Calculations on migration of the B interstitial in ruthenium aluminide in Pm-3m, #221 (at the highest saddle for diffusion in three dimensions, B next to 4 Ru and 1 Al) with DFT-r2SCAN yield a lower local-mode energy ħω_⊥ of boron transverse to the path (frozen host) of 48 meV and an energy ħω of the higher of the two B modes transverse to the diffusion path (frozen lattice) of 124 meV.